DFT results

r²SCAN predicts that the (211) surface of AlNY$_3$ [Pm$\bar{3}$m] has a work function of 2.87 eV.

r²SCAN predicts that the (331) surface of D03 AlCu$_3$ has a work function of 4.61 eV.

r²SCAN predicts that the (10$\bar{1}$7) surface of OsW$_3$Zr$_2$ [R$\bar{3}$m] has a work function of 3.88 eV.

r²SCAN predicts that the (001) surface of NiPt$_2$Rh$_3$ [P4/mmm] has a work function of 4.28 eV.

r²SCAN gives the (001) surface of Sc3SiSb [I4/mmm] a work function of 4.40 eV.

r²SCAN predicts that the (110) surface of FeGeIrOs [F$\bar{4}$3m] has a work function of 4.94 eV.

r²SCAN gives the (102) surface of MnCoSi2 [P21] a work function of 4.42 eV.

r²SCAN predicts that the (110) surface of Ta$_5$Zn [P4/mmm] has a work function of 4.84 eV.

GGA-PBEsol gives the (210) surface of LuRh2Pb [Fm-3m] a work function of 3.73 eV.

r²SCAN gives the (210) surface of Au$_3$Zn [Cmce] a work function of 4.99 eV.

DFT-LDA predicts that the (111) surface of AcGeSn [Cmcm] has a work function of 3.56 eV.

r²SCAN gives the (100) surface of TiZn$_4$Zr [F$\bar{4}$3m] a work function of 3.99 eV.

r²SCAN gives the (310) surface of tetragonal Fe2B [I4/mcm] a work function of 4.40 eV. In the lab, Fe2B (I4/mcm) shows a work function of 3.3 eV.

r²SCAN gives the (001) surface of BaIrSc [P4/nmm] a work function of 2.43 eV.

r²SCAN gives the (110) surface of Fe$_2$MnSn [P4/mmm] a work function of 4.02 eV.

GGA-PBEsol gives the (100) surface of AlGePt$_2$ [P2$_1$/c] a work function of 4.66 eV.

r²SCAN+rVV10 predicts that the (0001) surface of RbY2ZrO2N2 [R-3m] has a work function of 2.59 eV.

r²SCAN gives the (001) surface of IrO$_6$Os$_2$ [Pbcn] a work function of 5.84 eV.

r²SCAN+rVV10 predicts that the (0001) surface of Bi$_4$K$_4$Se$_2$Y$_5$ [P$\bar{3}$m1] has a work function of 2.54 eV.

r²SCAN gives the (01-12) surface of NiB4 [R-3m] (no spin) a work function of 4.94 eV.

r²SCAN predicts that the (11$\bar{1}$) surface of Eu$_4$N$_4$Zr [C2/c] has a work function of 2.41 eV.

r²SCAN+rVV10 gives the (11$\bar{2}$0) surface of As$_8$GeTi$_9$ [P$\bar{6}$m2] a work function of 4.59 eV.

r²SCAN predicts that the (111) surface of Pd2ZnAl [Fm-3m] has a work function of 4.36 eV.

r²SCAN predicts that the (10$\bar{1}$4) surface of CuSbY [P6$_3$/mmc] has a work function of 3.66 eV.